Simulation summary

We ran OFR2 on MnP-type IrSi (+1.5% uniaxial strain along [010]) and found that its electronic DOS in a window of about ±0.2 eV centered on the Fermi energy is 0.483 states/eV per atom, its energy relative to the unstrained structure is 1.004 meV atom⁻¹ and its uniaxial normal stress (compression negative) is 1.269 GPa.
We ran r2SCAN+SOC on intermetallic Nb₂VNi (Ama2) (+1.6% uniaxial strain along [010]) and found that its electronic DOS in a window of about ±0.2 eV centered on the Fermi energy is 1.289 states/eV per atom.
When I₃Ni₃Sb (Pm) (on the lattice of Zn3SbI3) is calculated with PBEsol+SOC, the electronic DOS in a window of about ±0.2 eV centered on the Fermi energy is 1.365 states/eV per atom, the maximum local spin moment is 0.674 μB and the maximum absolute local orbital moment is 0.082 μB.
We ran GGA-PBEsol on intermetallic Ta₈Hg (I4/mmm) and found that its electronic DOS in a window of about ±0.2 eV centered on the Fermi energy is 0.822 states/eV per atom.
When URuSb₂ (uranium ruthenium antimonide) (P4/nmm) is calculated with PBEsol+SOC (remark: doubtful), the electronic DOS in a window of about ±0.2 eV centered on the Fermi energy is 1.357 states/eV per atom, the maximum local spin moment is 0.541 μB and the maximum absolute local orbital moment is 0.830 μB.
When HfFeGa2 (Cmcm) is calculated with GAM, the electronic DOS in a window of about ±0.2 eV centered on the Fermi energy is 0.867 states/eV per atom, the spin polarization around the Fermi energy is -68.73 % and the maximum local spin moment is 2.036 μB.
We ran HSE12 on PdCu2Al3 (P4/mmm) (+1.6% biaxial strain in the (001) plane, other dimensions held) and found that its electronic DOS in a window of about ±0.2 eV centered on the Fermi energy is 0.164 states/eV per atom.
When intermetallic MnAl (Pm3̄m) (+0.8% biaxial strain in the (001) plane) is calculated with GGA-PBEsol, the electronic DOS in a window of about ±0.2 eV centered on the Fermi energy is 1.024 states/eV per atom, the Fermi velocity averaged over the Fermi surface is 2.682 10⁵ m/s, the spin polarization around the Fermi energy is -82.50 %, the maximum local spin moment is 1.845 μB, the energy relative to the unstrained structure is -0.258 meV atom⁻¹ and the average in-plane stress (σ_xx + σ_yy)/2 (tensile > 0) is -0.328 GPa. In the lab, unstrained MnAl (τ, P4/mmm) shows an ordered moment of 1.94 μB (for Mn).
When BaSrIr₂O₆ (barium strontium iridium oxide) (P3m1) is calculated with rev-vdW-DF2, the electronic DOS in a window of about ±0.2 eV centered on the Fermi energy is 0.519 states/eV per atom.
We ran HSE06 hybrid DFT on BaLaSn₂O₆ (barium lanthanum tin oxide) (P4/mmm) (remark: doubtful) and found that its electronic DOS in a window of about ±0.2 eV centered on the Fermi energy is 0.089 states/eV per atom.
We ran GGA-PBEsol on Fe5Ir (Cmmm) and found that its electronic DOS in a window of about ±0.2 eV centered on the Fermi energy is 0.920 states/eV per atom, its spin polarization around the Fermi energy is 21.40 % and its maximum local spin moment is 2.491 μB.
When TaMo6 (R-3m) is calculated with HSE06 hybrid DFT, the electronic DOS in a window of about ±0.2 eV centered on the Fermi energy is 0.447 states/eV per atom and the total energy with respect to the I4/mmm structure is 17.91 meV atom⁻¹.
When intermetallic TiPd₂ (I4/mmm) (at 10 GPa) is calculated with GGA-PBEsol, the electronic DOS in a window of about ±0.2 eV centered on the Fermi energy is 0.661 states/eV per atom and the Fermi velocity averaged over the Fermi surface is 3.437 10⁵ m/s.
When intermetallic LaAu₄Pb₃ (P4/mmm) is calculated with DFT-LDA (remark: doubtful), the electronic DOS in a window of about ±0.2 eV centered on the Fermi energy is 0.384 states/eV per atom.
We ran LAK on LaIrAs (I41md) (-4.5% uniaxial strain along [100], other dimensions held) (remark: doubtful: the average over energy may be far from the value at the Fermi level itself, and can even change the other way) and found that its electronic DOS in a window of about ±0.2 eV centered on the Fermi energy is 0.498 states/eV per atom.
When intermetallic VAu₂ (Immm) is calculated with GGA-PBEsol (remark: not the ground state), the electronic DOS in a window of about ±0.2 eV centered on the Fermi energy is 1.103 states/eV per atom, the Fermi velocity averaged over the Fermi surface is 2.165 10⁵ m/s, the spin polarization around the Fermi energy is 70.91 % and the maximum local spin moment is 1.500 μB.
We ran r2SCAN meta-GGA on CrS (chromium sulfide) (P6₃/mmc) (+2.4% biaxial strain in the (0001) plane, other dimensions held) and found that its electronic DOS in a window of about ±0.2 eV centered on the Fermi energy is 1.069 states/eV per atom, its Fermi velocity averaged over the Fermi surface is 2.481 10⁵ m/s, its maximum local spin moment is 3.344 μB, its orbital contribution to the magnetic moment of the most magnetic element is -0.021 μB, its energy relative to the unstrained structure is 9.399 meV atom⁻¹ and its average in-plane stress (σ_xx + σ_yy)/2 (tensile > 0) is 3.766 GPa. Experiment gives unstrained CrS (C2/c) an ordered moment of 3.4 μB (for Cr, 77 K).
When CaZn₂As₂ (calcium zinc arsenide) (P4/nmm) (on the lattice of CaCu2As2) is calculated with GGA-PBEsol (remark: doubtful), the electronic DOS in a window of about ±0.2 eV centered on the Fermi energy is 0.562 states/eV per atom.
We ran DFT-LDA on RuAuP (ruthenium gold phosphide) (F4̄3m) and found that its electronic DOS in a window of about ±0.2 eV centered on the Fermi energy is 0.546 states/eV per atom and its Fermi velocity averaged over the Fermi surface is 4.665 10⁵ m/s.
When intermetallic BaIrRh₂In₄ (R3̄m) (+1.5% biaxial strain in the (11-20) plane) is calculated with optB88-vdW, the electronic DOS in a window of about ±0.2 eV centered on the Fermi energy is 0.536 states/eV per atom.
We ran HSE06 hybrid DFT on intermetallic AgZnBi (C2/m) (-1.2% biaxial strain in the (010) plane) and found that its electronic DOS in a window of about ±0.2 eV centered on the Fermi energy is 0.220 states/eV per atom, its energy relative to the unstrained structure is 1.437 meV atom⁻¹ and its average in-plane stress (σ_xx + σ_yy)/2 (tensile > 0) is -0.864 GPa.
We ran r2SCAN meta-GGA on intermetallic TiAu₆Sn (C2/m) (+2.25% biaxial strain in the (001) plane) and found that its electronic DOS in a window of about ±0.2 eV centered on the Fermi energy is 0.473 states/eV per atom, its energy relative to the unstrained structure is 4.677 meV atom⁻¹ and its average in-plane stress (σ_xx + σ_yy)/2 (tensile > 0) is 1.911 GPa.
We ran GGA-PBEsol on FeSi (iron silicide) (Pm3̄m) (remark: doubtful: the k-mesh, or the interpolation on it, may be too coarse) and found that its electronic DOS in a window of about ±0.2 eV centered on the Fermi energy is 0.353 states/eV per atom and its Fermi velocity averaged over the Fermi surface is 1.659 10⁵ m/s.
We ran r2SCAN meta-GGA on Co3Mo3Pt2 (Pmm2) and found that its electronic DOS in a window of about ±0.2 eV centered on the Fermi energy is 0.747 states/eV per atom, its spin polarization around the Fermi energy is -14.64 % and its maximum local spin moment is 1.568 μB.
We ran GGA-PBEsol on CdCuZn2Se4 (I-42m) (on the lattice of MgCuZn2Se4) and found that its electronic DOS in a window of about ±0.2 eV centered on the Fermi energy is 0.543 states/eV per atom.
When TaCo6Cu (P4/mmm) (+3% uniaxial strain along [001], other dimensions held) is calculated with GGA-PBEsol, the electronic DOS in a window of about ±0.2 eV centered on the Fermi energy is 1.086 states/eV per atom, the spin polarization around the Fermi energy is -84.96 %, the maximum local spin moment is 1.703 μB and the uniaxial normal stress (compression negative) is 9.083 GPa.
When intermetallic MgTiPd₂ (Cmmm) is calculated with r2SCAN meta-GGA, the electronic DOS in a window of about ±0.2 eV centered on the Fermi energy is 0.681 states/eV per atom.
When TiMnInC (titanium manganese indium carbide) (P6₃mc) is calculated with HSE03, the electronic DOS in a window of about ±0.2 eV centered on the Fermi energy is 0.318 states/eV per atom, the spin polarization around the Fermi energy is -42.79 % and the maximum local spin moment is 3.851 μB.
We ran GGA-PBEsol on intermetallic TaVAu₄Ni₂ (C222) and found that its electronic DOS in a window of about ±0.2 eV centered on the Fermi energy is 0.935 states/eV per atom, its spin polarization around the Fermi energy is 27.71 % and its maximum local spin moment is 1.852 μB.
We ran vdW-DF-cx on S₂Sn₃Te₄ (P3m1) and found that its electronic DOS in a window of about ±0.2 eV centered on the Fermi energy is 0.310 states/eV per atom.
When HfTaSnTe₆ (hafnium tantalum tin telluride) (P3m1) is calculated with MS2, the electronic DOS in a window of about ±0.2 eV centered on the Fermi energy is 0.479 states/eV per atom.
When intermetallic TiNi₆Ga (P4/mmm) (+5.4% shear strain between [100] and [001]) is calculated with HSE06 hybrid DFT, the electronic DOS in a window of about ±0.2 eV centered on the Fermi energy is 0.479 states/eV per atom, the energy relative to the unstrained structure is 13.48 meV atom⁻¹ and the shear stress τ is 7.136 GPa.